DFT results

A Ga atom (neighbours O at 1.82, 1.83 and 1.83 Å; H at 1.54 Å; nearest metal Ga at 2.87 Å; 1.54 Å from the defect) at an O vacancy holding two H (charge 0; as two H on metals; the missing O was bonded to 1 In and 2 Ga; nearest metals Ga at 1.9 Å, Ga at 2.0 Å, In at 2.3 Å, In at 3.2 Å and Ga at 3.2 Å) in amorphous indium gallium oxide with an atomic In:Ga ratio of 3:1 was studied in HSE06 ΔSCF on r2SCAN geometries (remark: not checked against measurements; a learned potential made the glass), where its Ga 2p XPS binding energy shift vs. the mean over Ga atoms in the defect-free film equals 0.15 eV.
Within PBEsol ΔSCF on r2SCAN geometries, antisite arsenic on the gallium sublattice (As_Ga) in zinc-blende gallium arsenide (charge 0, atom: Ga with 4 As at 2.45 Å, 4.0 Å from the defect) (remark: such values missed their lab check, which had only other elements; one k-point can split like atoms by about 0.3 eV) is found to have a Ga 2p binding energy shift with respect to the pristine bulk of 0.04 eV.
Within HSE06 ΔSCF, a Ga atom (bonded to 3 O at 1.83 to 1.86 Å and 1 In at 2.71 Å; 1.8 Å from the defect's centre; 1.1 Å into the amorphous In3GaZn2O8 from the interface) at an O vacancy (charge 0; 0.1 Å into the amorphous In3GaZn2O8 from the interface) in a stack of a-Al2O3 on a-In3GaZn2O8 (remark: atoms' shifts narrowly missed their lab check; one small model of the interface; not converged with the cell's size) is found to have a ΔBE (Ga 2p, same atom, with defect minus without) of -0.13 eV.
Within r2SCAN ΔSCF, a Ga atom (with a share of the trapped electrons; neighbours O at 1.87, 1.87 and 1.89 Å; nearest metal In at 2.49 Å; 1.61 Å from the defect) at an O vacancy (charge 0; the missing O was bonded to 1 In and 2 Ga; nearest metals Ga at 1.6 Å, Ga at 1.8 Å, In at 2.2 Å, Ga at 3.2 Å and Ga at 3.5 Å) in amorphous indium gallium oxide with an atomic In:Ga ratio of 1:2 (remark: not checked against measurements; a learned potential made the glass) is found to have a Ga 2p XPS binding energy shift vs. the mean over Ga atoms in the defect-free film of -0.01 eV.